Computed values

At the r²SCAN+rVV10 level, Cl_F in Cs2CaMnF6 [Fm-3m, cubic] (1 in 18) shows a substitution energy of 2.5 eV.
At the rMS-RPBEl level, Y8C4Bi [C2/m, monoclinic] shows a density of states within about 0.4 eV of the Fermi level of 0.711 states/eV per atom.
At the optB88-vdW level, Rh2NiAl3 [P4/mmm, tetragonal] shows a volume of 13 Å³ per atom.
According to HSE06, the (110) facet of Zn2OS [I-42d, tetragonal] (3.5 Å film) has a surface energy of 0.4 J/m².